Computed values

Compound	Case	Method	Remark	E<sub>diss</sub> at 0 K [eV]
H atom loss from gas-phase SnHF<sub>2</sub>⁻ to give SnF<sub>2</sub>⁻	-	ωB97M-V//ωB97X-D3(BJ)	not checked against measurements	2.75
fragmentation of gaseous SF⁺ to S⁺ and neutral F	-	ωB97M-V//ωB97X-D3(BJ)	not checked against measurements	3.98
the gas-phase dissociation ZrMeF2⁻ → ZrMeF⁻ + F	-	ωB97M-V//ωB97X-D3(BJ)	not checked against measurements	6.89
the gas-phase dissociation Cu(PH3)⁻ (in loosely held pieces) → Cu⁻ + PH3	-	ωB97M-V//ωB97X-D3(BJ)	not checked against measurements	0.15
fragmentation pathway [RhClBr<sub>2</sub>]⁺ → RhClBr + [Br]⁺ (gas phase)	-	ωB97M-V//ωB97X-D3(BJ)	not checked against measurements; a ground state's spin is unsure; the ion may have a lower form	3.34
the gas-phase dissociation MgCl(OSiMe3)⁺ → MgCl⁺ + OSiMe3	-	ωB97M-V//ωB97X-D3(BJ)	not checked against measurements	3.62
the gas-phase dissociation GeF4(NMe3)⁺ (in loosely held pieces) → GeF3(NMe3) + F⁺	-	ωB97M-V//ωB97X-D3(BJ)	not checked against measurements	14.13
gas-phase dissociation InCl(OtBu)⁻ → In(OtBu) + Cl⁻	-	ωB97M-V//ωB97X-D3(BJ)	not checked against measurements	1.47
the gas-phase dissociation MnCp(NH2)⁺ → Mn(NH2)⁺ + Cp	-	ωB97M-V//ωB97X-D3(BJ)	not checked against measurements	3.14
the gas-phase dissociation InMe(OMe)2⁺ → InMe(OMe) + OCH3⁺ (rearranged)	-	ωB97M-V//ωB97X-D3(BJ)	not checked against measurements	1.75
the gas-phase dissociation B(NHMe)3⁺ → B(NHMe)2 + NHMe⁺ (rearranged)	-	ωB97M-V//ωB97X-D3(BJ)	not checked against measurements	3.04
gas-phase dissociation Si(CH2SiMe3)Cl3⁺ → Si(CH2SiMe3)Cl2⁺ + Cl	-	ωB97M-V//ωB97X-D3(BJ)	not checked against measurements	1.98
gas-phase dissociation SnMe3(OPh)⁻ → SnMe3 + OPh⁻	-	ωB97M-V//ωB97X-D3(BJ)	not checked against measurements	0.87
the gas-phase dissociation B(CH2Ph)Cl2⁺ → B(CH2Ph)Cl + Cl⁺	-	ωB97M-V//ωB97X-D3(BJ)	not checked against measurements	9.66
the gas-phase dissociation AlH2F⁻ → AlHF + H⁻	-	ωB97M-V//ωB97X-D3(BJ)	not checked against measurements	3.09
F atom loss from gas-phase SnF<sub>2</sub>Br⁻ to give SnFBr⁻	-	ωB97M-V//ωB97X-D3(BJ)	not checked against measurements	5.48
the gas-phase dissociation RuH2(PF3)2⁺ (rearranged) → RuH(PF3)2⁺ + H	-	ωB97M-V//ωB97X-D3(BJ)	not checked against measurements	1.94
the gas-phase dissociation SeMe(SH)⁻ → Se(SH) + CH3⁻	-	ωB97M-V//ωB97X-D3(BJ)	not checked against measurements	2.96
the gas-phase dissociation WOBr⁺ → WBr + O⁺	-	ωB97M-V//ωB97X-D3(BJ)	not checked against measurements	12.80
gas-phase dissociation of the loosely bound HSCH<sub>2</sub>CH<sub>2</sub>SH⁻ complex into HSCH<sub>2</sub>CH<sub>2</sub>S⁻ and H	parent molecule: 1,2-ethanedithiol	ωB97M-V//ωB97X-D3(BJ)	not checked against measurements; the ion is at best metastable	1.11
gas-phase fragmentation of precursor ion TaF<sub>3</sub>(NH<sub>2</sub>)⁺ to product ion TaF<sub>3</sub>⁺ and neutral NH<sub>2</sub>	-	ωB97M-V//ωB97X-D3(BJ)	not checked against measurements	5.15
gas-phase dissociation MgCl(NMe2)⁻ → MgCl⁻ + NMe2	-	ωB97M-V//ωB97X-D3(BJ)	not checked against measurements	1.91
gas-phase fragmentation of precursor ion Co(OH)<sub>2</sub>⁺ to product ion Co(OH)⁺ and neutral OH	-	ωB97M-V//ωB97X-D3(BJ)	not checked against measurements	2.80
Cl atom loss from gas-phase NbOCl⁻ to give NbO⁻	-	ωB97M-V//ωB97X-D3(BJ)	not checked against measurements	5.04